Simulation summary

Compound  Space group  Method  Remark  Highest-frequency Γ mode without LO–TO splitting [1/cm]
Cd₂HgS₂Te  I4̄m2  SevenNet-l3i5 (machine-learned potential)  without LO-TO splitting  244
Hg3Zn2SeTe4  Imm2  Stillinger-Weber (force field)  without LO-TO splitting  288
Fr2RbSb  P63/mmc  PBEsol  without LO-TO splitting  86
TaTiW₂  Imm2  EAM (force field)  without LO-TO splitting  280
Ag₃Zr₂  P4/nmm  PBEsol  without LO-TO splitting  219
Au₅Cu₄  I4/mmm  PBEsol  without LO-TO splitting  181
Ca₂Ga₂Mg₂Sr  R3̄m  PBEsol  without LO-TO splitting  245
MgSnSr₂  Fm3̄m  PBEsol  without LO-TO splitting  169
Ba₃IrO₇  P4/mbm  SevenNet-0 (machine-learned potential)  without LO-TO splitting  646
La5Zn4Al  P4/mmm  PET-OMat-S (machine-learned potential)  without LO-TO splitting  201
Mo₆Nb₅Ti  Immm  PBEsol  without LO-TO splitting  274
Al₄MoRu  Cmmm  PET-OMAD-S (machine-learned potential)  without LO-TO splitting  369
BiC₂Y₄Zn  P6̄m2  PBEsol  without LO-TO splitting  429
CrRu₅Si₄  P4/mmm  PBEsol  not the ground state; without LO-TO splitting  469
MgHf2Ni2  P4/mbm  MACE-MPA-0 (machine-learned potential)  without LO-TO splitting  236
Pd5AuAl6  P2/m  PBEsol  without LO-TO splitting  331
Ir₃PtRh₃  R3̄  MACE-MPA-0 (machine-learned potential)  without LO-TO splitting  218
AlBMn  C2/m  PET-OMat-S (machine-learned potential)  without LO-TO splitting  930
Fe₅Pt  R3̄m  PBEsol  not the ground state; without LO-TO splitting  312
ordered Ta₁.₅Nb₀.₅CN  P6̄m2  PBEsol  without LO-TO splitting  690
ordered Hf₀.₅Ti₀.₅Te₂  Imma  PBEsol  without LO-TO splitting  234
CuMoTi  P4/nmm  PBEsol  without LO-TO splitting  292
AuCu₂Zn  I4̄m2  MACE-MPA-0 (machine-learned potential)  without LO-TO splitting  186
Ta2NbMo5  I4/mmm  SevenNet-l3i5 (machine-learned potential)  without LO-TO splitting  200
BiIn₂IrO₈  Cmmm  PBEsol  not the ground state; without LO-TO splitting  726
IrPTe  Pmn2₁  SevenNet-l3i5 (machine-learned potential)  without LO-TO splitting  362
CoCr₂Ge  F4̄3m  r2SCAN  doubtful; without LO-TO splitting  269
Ta5Nb4Pd  P4/mmm  SevenNet-0 (machine-learned potential)  without LO-TO splitting  158
Ag₃In₆Sr₂  P6̄2m  PBEsol  without LO-TO splitting  167
HgSSe₂Zn₂  I4̄m2  SevenNet-l3i5 (machine-learned potential)  without LO-TO splitting  259
BaSb₂Th  R3̄m  PBEsol  without LO-TO splitting  124
ordered In₀.₈Al₀.₂P  I4̄m2  PET-OMAD-S (machine-learned potential)  without LO-TO splitting  407